formula; space group; system; theory; remark; result; measured
Ge2SSe; Pmc21; sheet, 1 layer; vdW-DF; -; electron affinity 3.20 eV; -
Fe2Co5; C2/m, monoclinic; -; GGA-PBE; -; "density of states within about 0.2 eV of the Fermi level 0.889 states/eV per atom; spin polarisation near the Fermi level -64.94 %; largest spin moment on one atom 2.605 μB"; -
TiTaC2; R-3m, rhombohedral; (10-10) surface, 3.6 Å thin film; GGA-PBEsol; -; surface energy 3.26 J/m²; -
TiMoSi2; Pmm2, orthorhombic; Zn(Si) defect (next to 2 Mo, 6 Si and 4 Ti), site fraction 1/16; revTPSS; doubtful: it includes the strain energy of another functional's geometry; substitution energy 1.12 eV; -
ScSbTe3; P2/m, monoclinic; -; r2SCAN+D3(BJ)-ATM; -; volume 31.7 Å³ per atom; -
ordered In0.5Ga0.5Se0.5Te0.5; R3m, rhombohedral; two-dimensional (2D) nanosheet, 2-layer slab; PET-OMAD-S+D3(BJ) (machine-learned potential); -; cleavage energy 0.54 J/m²; -
Sb2S3; Pnma, orthorhombic; -; PBE+D3(BJ); -; energy of formation -0.38 eV per atom; formation enthalpy -36 kcal/mol (298 K)
zinc-blende Si0.5Ge0.5; F-43m, cubic; (110) surface, H-capped slab of thickness 9.9 Å; GGA-PBE; -; electron affinity 3.44 eV; -